Simulation summary

With LDA, we obtain for Pca2₁ Hf$_{0.5}$Zr$_{0.5}$O$_{2}$ with 3.12% Sr on cation sites, compensated by vacancies on 1.56% of O sites (epitaxially strained to the (111) plane of the polar phase at +1% biaxial strain, in its own lowest-energy orientation, single Zr$_{16}$Hf$_{15}$SrO$_{63}$ SQS) (remark: not checked against measurements) an energy relative to the polar orthorhombic Pca2_1 film of 0.0 meV per formula unit.

With HSE06 on r²SCAN+rVV10 geometries, we obtain for vacancy-compensated Sc-doped HfO$_{2}$ (monoclinic, P21/c) with 6.25% Sc on cation sites and 1.56% vacancies on O sites (epitaxially strained to the (001) plane of the polar phase at -1% biaxial strain, in its own lowest-energy orientation, single Hf$_{30}$Sc$_{2}$O$_{63}$ SQS) (remark: not checked against measurements) an energy relative to the polar orthorhombic Pca2_1 film of -55.1 meV per formula unit.

With HSE06 on r²SCAN+rVV10 geometries, we obtain for polar orthorhombic (Pca21) HfO2 with Gd on 12.5% of the cation sites and compensating vacancies on 3.12% of the O sites (clamped to the polar phase's (001) plane at -2% biaxial strain, in its own lowest orientation, one quasi-random Hf28Gd4O62 cell) (remark: not checked against measurements) an energy relative to the polar orthorhombic Pca2_1 film of -31.9 meV per formula unit.

With r²SCAN+rVV10, we obtain for antipolar orthorhombic (Pbca) ZrO2 with La on 6.25% of the cation sites and compensating vacancies on 1.56% of the O sites (clamped to the polar phase's (001) plane at +1% biaxial strain, in its own lowest orientation, one quasi-random Zr30La2O63 cell) (remark: not checked against measurements) an energy relative to the polar orthorhombic Pca2_1 film of -9.5 meV per formula unit.

With r²SCAN, we obtain for polar orthorhombic (Pca21) Hf0.5Zr0.5O2 with Gd on 12.5% of the cation sites and compensating vacancies on 3.12% of the O sites (clamped to the polar phase's (111) plane at +2% biaxial strain, in its own lowest orientation, one quasi-random Hf14Zr14Gd4O62 cell) (remark: not checked against measurements; the polar phase is strongly distorted; the best-oriented polar phase is strongly distorted) an energy relative to the polar orthorhombic Pca2_1 film of 0.0 meV per formula unit.

Calculations on antipolar orthorhombic (Pbca) HfO2 with Er on 6.25% of the cation sites and compensating vacancies on 1.56% of the O sites (clamped to the polar phase's (111) plane at -2% biaxial strain, in its own lowest orientation, one quasi-random Hf30Er2O63 cell) with LDA (remark: not checked against measurements) yield an energy relative to the polar orthorhombic Pca2_1 film of -12.2 meV per formula unit.

Calculations on Pca2₁ Hf$_{0.5}$Zr$_{0.5}$O$_{2}$ with an uncompensated oxygen-vacancy concentration of 1.56% of the O sublattice (epitaxially strained to the (111) plane of the polar phase at +2% biaxial strain, in its own lowest-energy orientation, single Hf$_{16}$Zr$_{16}$O$_{63}$ SQS) with HSE06 on r²SCAN+rVV10 geometries (remark: not checked against measurements) yield an energy relative to the polar orthorhombic Pca2_1 film of 0.0 meV per formula unit.

With PBEsol, we obtain for Pca2₁ HfO$_{2}$ with 12.5% Sc on cation sites, compensated by vacancies on 3.12% of O sites (epitaxially strained to the (111) plane of the polar phase at -2% biaxial strain, in its own lowest-energy orientation, single Hf$_{28}$Sc$_{4}$O$_{62}$ SQS) (remark: not checked against measurements) an energy relative to the polar orthorhombic Pca2_1 film of -1.0 meV per formula unit.

With LDA, we obtain for tetragonal (P42/nmc) HfO$_{2}$ co-doped with 6.25 at.% Al and 6.25 at.% Nb (cation basis) (epitaxially strained to the (001) plane of the polar phase at 0% biaxial strain, in its own lowest-energy orientation, single Hf$_{28}$Al$_{2}$Nb$_{2}$O$_{64}$ SQS) (remark: the same calculation in r2SCAN+rVV10 missed its lab check; the tetragonal cell is distorted, and is tetragonal only on average) an energy relative to the polar orthorhombic Pca2_1 film of 35.2 meV per formula unit.

Calculations on HfO$_{2}$:(La,Ta) in the polar Pca2₁ phase, on 6.25% and 6.25% of cation sites respectively (epitaxially strained to the (001) plane of the polar phase at -2% biaxial strain, in its own lowest-energy orientation, single Hf$_{28}$La$_{2}$Ta$_{2}$O$_{64}$ SQS) with r²SCAN+rVV10 (remark: not checked against measurements) yield an energy relative to the polar orthorhombic Pca2_1 film of -23.0 meV per formula unit.

Calculations on vacancy-compensated Gd-doped HfO$_{2}$ (monoclinic, P21/c) with 6.25% Gd on cation sites and 1.56% vacancies on O sites (epitaxially strained to the (111) plane of the polar phase at +1% biaxial strain, in its own lowest-energy orientation, single Hf$_{30}$Gd$_{2}$O$_{63}$ SQS) with HSE06 on r²SCAN+rVV10 geometries (remark: not checked against measurements; the monoclinic phase is strongly distorted) yield an energy relative to the polar orthorhombic Pca2_1 film of 16.8 meV per formula unit.

Calculations on P42/nmc tetragonal ZrO$_{2}$, Lu on 6.25% of cation sites, compensating O vacancies on 1.56% of O sites (epitaxially strained to the (001) plane of the polar phase at -2% biaxial strain, in its own lowest-energy orientation, single Zr$_{30}$Lu$_{2}$O$_{63}$ SQS) with PBEsol (remark: the same calculation in r2SCAN+rVV10 missed its lab check) yield an energy relative to the polar orthorhombic Pca2_1 film of -9.7 meV per formula unit.

With r²SCAN, we obtain for tetragonal-phase Hf$_{0.5}$Zr$_{0.5}$O$_{2}$ with space group P42/nmc (epitaxially strained to the (101) plane of the polar phase at 0% biaxial strain, in its own lowest-energy orientation, single Hf$_{16}$Zr$_{16}$O$_{64}$ SQS) (remark: the same calculation in r2SCAN+rVV10 missed its lab check) an energy relative to the polar orthorhombic Pca2_1 film of 57.6 meV per formula unit.

Calculations on Nd-doped antipolar orthorhombic Pbca ZrO$_{2}$ with 6.25% Nd on the cation sites and 1.56% charge-compensating O vacancies on the O sites (epitaxially strained to the (111) plane of the polar phase at -2% biaxial strain, in its own lowest-energy orientation, single Zr$_{30}$Nd$_{2}$O$_{63}$ SQS) with PBEsol (remark: not checked against measurements) yield an energy relative to the polar orthorhombic Pca2_1 film of -2.1 meV per formula unit.

Calculations on monoclinic (P21/c) ZrO2 with Ga on 6.25% of the cation sites and compensating vacancies on 1.56% of the O sites (clamped to the polar phase's (001) plane at +3% biaxial strain, in its own lowest orientation, one quasi-random Zr30Ga2O63 cell) with HSE06 on r²SCAN+rVV10 geometries (remark: not checked against measurements; the polar phase is strongly distorted) yield an energy relative to the polar orthorhombic Pca2_1 film of -113.4 meV per formula unit.

With r²SCAN, we obtain for Be-doped antipolar orthorhombic Pbca HfO$_{2}$ with 3.12% Be on the cation sites and 1.56% charge-compensating O vacancies on the O sites (epitaxially strained to the (111) plane of the polar phase at +2% biaxial strain, in its own lowest-energy orientation, single Hf$_{31}$BeO$_{63}$ SQS) (remark: not checked against measurements) an energy relative to the polar orthorhombic Pca2_1 film of 11.1 meV per formula unit.

Calculations on Ba-doped antipolar orthorhombic Pbca Hf$_{0.5}$Zr$_{0.5}$O$_{2}$ with 6.25% Ba on the cation sites and 3.12% charge-compensating O vacancies on the O sites (epitaxially strained to the (111) plane of the polar phase at -2% biaxial strain, in its own lowest-energy orientation, single Hf$_{15}$Zr$_{15}$Ba$_{2}$O$_{62}$ SQS) with LDA (remark: not checked against measurements) yield an energy relative to the polar orthorhombic Pca2_1 film of -35.8 meV per formula unit.

Calculations on tetragonal (P42/nmc) ZrO2 (clamped to the polar phase's (101) plane at +1% biaxial strain, in its own lowest orientation) with HSE06 on r²SCAN+rVV10 geometries (remark: the same calculation in r2SCAN+rVV10 missed its lab check) yield an energy relative to the polar orthorhombic Pca2_1 film of 28.8 meV per formula unit.

Calculations on Al-doped antipolar orthorhombic Pbca HfO$_{2}$ with 12.5% Al on the cation sites and 3.12% charge-compensating O vacancies on the O sites (epitaxially strained to the (111) plane of the polar phase at -2% biaxial strain, in its own lowest-energy orientation, single Hf$_{28}$Al$_{4}$O$_{62}$ SQS) with PBEsol (remark: not checked against measurements; a more distorted form of the stress-free polar phase is lower) yield an energy relative to the polar orthorhombic Pca2_1 film of -26.8 meV per formula unit.

With PBEsol, we obtain for P42/nmc tetragonal Hf$_{0.5}$Zr$_{0.5}$O$_{2}$, Y on 12.5% of cation sites, compensating O vacancies on 3.12% of O sites (epitaxially strained to the (111) plane of the polar phase at +2% biaxial strain, in its own lowest-energy orientation, single Hf$_{14}$Zr$_{14}$Y$_{4}$O$_{62}$ SQS) (remark: the same calculation in r2SCAN+rVV10 missed its lab check; the polar phase is strongly distorted; the tetragonal cell is distorted, and is tetragonal only on average) an energy relative to the polar orthorhombic Pca2_1 film of -24.4 meV per formula unit.

With LDA, we obtain for Sr-doped antipolar orthorhombic Pbca ZrO$_{2}$ with 6.25% Sr on the cation sites and 3.12% charge-compensating O vacancies on the O sites (epitaxially strained to the (001) plane of the polar phase at -2% biaxial strain, in its own lowest-energy orientation, single Zr$_{30}$Sr$_{2}$O$_{62}$ SQS) (remark: not checked against measurements) an energy relative to the polar orthorhombic Pca2_1 film of -51.4 meV per formula unit.

Calculations on P42/nmc tetragonal ZrO$_{2}$, Zn on 3.12% of cation sites, compensating O vacancies on 1.56% of O sites (epitaxially strained to the (001) plane of the polar phase at -2% biaxial strain, in its own lowest-energy orientation, single Zr$_{31}$ZnO$_{63}$ SQS) with LDA (remark: the same calculation in r2SCAN+rVV10 missed its lab check) yield an energy relative to the polar orthorhombic Pca2_1 film of -14.7 meV per formula unit.

With r²SCAN, we obtain for monoclinic (P21/c) ZrO2 with Y on 12.5% of the cation sites and compensating vacancies on 3.12% of the O sites (clamped to the polar phase's (001) plane at -2% biaxial strain, in its own lowest orientation, one quasi-random Zr28Y4O62 cell) (remark: not checked against measurements; a more distorted form of the stress-free polar phase is lower) an energy relative to the polar orthorhombic Pca2_1 film of -31.2 meV per formula unit.

Calculations on P42/nmc tetragonal HfO$_{2}$, Y on 6.25% of cation sites, compensating O vacancies on 1.56% of O sites (epitaxially strained to the (001) plane of the polar phase at 0% biaxial strain, in its own lowest-energy orientation, single Hf$_{30}$Y$_{2}$O$_{63}$ SQS) with LDA (remark: the same calculation in r2SCAN+rVV10 missed its lab check; the tetragonal cell is distorted, and is tetragonal only on average) yield an energy relative to the polar orthorhombic Pca2_1 film of 39.1 meV per formula unit.

Calculations on Ti:HfO$_{2}$ in the antipolar Pbca phase, 12.5 cation% Ti (epitaxially strained to the (001) plane of the polar phase at 0% biaxial strain, in its own lowest-energy orientation, single Hf$_{28}$Ti$_{4}$O$_{64}$ SQS) with LDA (remark: not checked against measurements) yield an energy relative to the polar orthorhombic Pca2_1 film of -14.0 meV per formula unit.

Calculations on the antipolar Pbca phase of HfO$_{2}$ with Y and Nb substituted on 6.25% and 6.25% of the cation sites, respectively (epitaxially strained to the (001) plane of the polar phase at 0% biaxial strain, in its own lowest-energy orientation, single Hf$_{28}$Y$_{2}$Nb$_{2}$O$_{64}$ SQS) with HSE06 on r²SCAN+rVV10 geometries (remark: not checked against measurements) yield an energy relative to the polar orthorhombic Pca2_1 film of -8.6 meV per formula unit.

With r²SCAN+rVV10, we obtain for Pca2₁ Hf$_{0.5}$Zr$_{0.5}$O$_{2}$ with 12.5% Sc on cation sites, compensated by vacancies on 3.12% of O sites (epitaxially strained to the (111) plane of the polar phase at +2% biaxial strain, in its own lowest-energy orientation, single Hf$_{14}$Zr$_{14}$Sc$_{4}$O$_{62}$ SQS) (remark: not checked against measurements; the polar phase is strongly distorted; the best-oriented polar phase is strongly distorted) an energy relative to the polar orthorhombic Pca2_1 film of 0.0 meV per formula unit.

With HSE06 on r²SCAN+rVV10 geometries, we obtain for Pca2₁ Hf$_{0.5}$Zr$_{0.5}$O$_{2}$ with 6.25% Er on cation sites, compensated by vacancies on 1.56% of O sites (epitaxially strained to the (111) plane of the polar phase at +2% biaxial strain, in its own lowest-energy orientation, single Hf$_{15}$Zr$_{15}$Er$_{2}$O$_{63}$ SQS) (remark: not checked against measurements) an energy relative to the polar orthorhombic Pca2_1 film of 0.0 meV per formula unit.

With r²SCAN+rVV10, we obtain for antipolar orthorhombic (Pbca) HfO2 with Sr on 6.25% of the cation sites and compensating vacancies on 3.12% of the O sites (clamped to the polar phase's (001) plane at 0% biaxial strain, in its own lowest orientation, one quasi-random Hf30Sr2O62 cell) (remark: not checked against measurements) an energy relative to the polar orthorhombic Pca2_1 film of -28.6 meV per formula unit.

Calculations on tetragonal (P42/nmc) ZrO$_{2}$ co-doped with 6.25 at.% La and 6.25 at.% Nb (cation basis) (epitaxially strained to the (001) plane of the polar phase at 0% biaxial strain, in its own lowest-energy orientation, single Zr$_{28}$La$_{2}$Nb$_{2}$O$_{64}$ SQS) with r²SCAN (remark: the same calculation in r2SCAN+rVV10 missed its lab check) yield an energy relative to the polar orthorhombic Pca2_1 film of 7.4 meV per formula unit.

Calculations on antipolar orthorhombic (Pbca) HfO2 with In on 6.25% of the cation sites and compensating vacancies on 1.56% of the O sites (clamped to the polar phase's (001) plane at 0% biaxial strain, in its own lowest orientation, one quasi-random Hf30In2O63 cell) with LDA (remark: not checked against measurements) yield an energy relative to the polar orthorhombic Pca2_1 film of -12.4 meV per formula unit.

Calculations on Ti-doped t-HfO$_{2}$ (P42/nmc, 6.25% Ti on cation sites) (epitaxially strained to the (001) plane of the polar phase at 0% biaxial strain, in its own lowest-energy orientation, single Hf$_{30}$Ti$_{2}$O$_{64}$ SQS) with LDA (remark: the same calculation in r2SCAN+rVV10 missed its lab check; the tetragonal cell is distorted, and is tetragonal only on average) yield an energy relative to the polar orthorhombic Pca2_1 film of 56.7 meV per formula unit.